Gallium on the tin site (site 3 of 6) in AuCuSn<sub>2</sub> in P1, no. 1 (site fraction 1/12) was studied in r²SCAN, where its N(E) within ~0.4 eV of E<sub>F</sub> equals 0.336 states/eV per atom. Li<sub>4</sub>UO<sub>5</sub> in I4/m, no. 87 was studied in GGA-PBEsol, where its V/N equals 9.9 Å^3/atom.